{"compound": "ErCo3Si2", "space_group": "Imma", "system": "(121) surface, no spin", "method": "r2SCAN", "E_vac − EF [eV]": 4.20}
{"compound": "KAlO2", "space_group": "Pna21, no. 33", "method": "r2SCAN", "elastic shear modulus [GPa]": 36, "E [GPa]": 93}
{"compound": "CaHg2Cd2O4(OH)F", "space_group": "C2/m, no. 12", "method": "r2SCAN+rVV10", "density ρ [g cm⁻³]": 7.45, "ΔE vs. competing phases [meV/atom]": 33, "cohesion energy [eV/atom]": 3.51}
{"compound": "RaPdSi", "space_group": "P213", "method": "r2SCAN", "cell volume per atom [Å^3/atom]": 26.3}
{"compound": "RbLaSiO4", "space_group": "Pnma, no. 62", "method": "r2SCAN", "cell volume per atom [Å^3/atom]": 14.4}
{"compound": "Lu12AuTa3O28", "space_group": "P2, no. 3", "method": "r2SCANh", "magnetic moment [μB per atom]": 0.00}
{"compound": "Sc13Ge16", "space_group": "Cmmm, no. 65", "method": "r2SCAN", "magnetic moment [μB per atom]": 0.00}
{"compound": "Mg3Ni2Ge(111)", "space_group": "Fd-3m, no. 227", "system": "non-spin-polarized", "method": "r2SCAN", "E_vac − EF [eV]": 3.19}
{"compound": "Sr6HfO8", "space_group": "Fm-3m, no. 225", "method": "an optimally tuned hybrid with spin-orbit coupling", "computed bandgap [eV]": 6.18}
{"compound": "Au2Hf3Zr4N6", "space_group": "R-3m, no. 166", "method": "r2SCAN", "ΔE vs. competing phases [meV/atom]": 77, "cohesion energy [eV/atom]": 6.79, "Fermi-level density of states [per eV per atom]": 0.24}
{"compound": "Se5S", "space_group": "C2, no. 5", "method": "r2SCAN+rVV10", "cell volume per atom [Å^3/atom]": 26.5}
{"compound": "Ti3NbO6", "space_group": "R3, no. 146", "method": "r2SCAN", "magnetic moment [μB per atom]": 0.10}